compound; space group; functional; orientationally averaged electronic relative permittivity εr,∞; directionally averaged long-wavelength refractive index
SrH₂PbO₂Br₂; Cm, No. 8; DFT-PBEsol; 4.197; 2.049